Computed values

isolated Pd adatom on the bare GaN(10-10) surface
functional: r2SCAN+rVV10
remark: this method missed its lab check on metal adatoms
adsorption energy from the free atom (negative if bound): -2.952 eV

a single Ru adatom on Cu(110) under 3% of biaxial compression
functional: GGA-PBEsol
remark: the same calculation in r2SCAN+rVV10 missed its lab check on metal adatoms; the adatom is metastable, as it's lower once it enters or rearranges the surface
adsorption energy from the free atom (negative if bound): -5.157 eV

W/Ru(0001) (single W adatom, 0.25 ML Cl)
functional: GGA-PBEsol
remark: the same calculation in r2SCAN+rVV10 missed its lab check on metal adatoms; the adatom is metastable, as it's lower once it enters or rearranges the surface; the added element's arrangement is assumed
adsorption energy from the free atom (negative if bound): -7.868 eV

one Mo atom adsorbed on two epitaxial Mo monolayers constrained to the in-plane lattice of their Ta(110) substrate
functional: r2SCAN+rVV10
remark: this method missed its lab check on metal adatoms; the added element's arrangement is assumed
adsorption energy from the free atom (negative if bound): -4.603 eV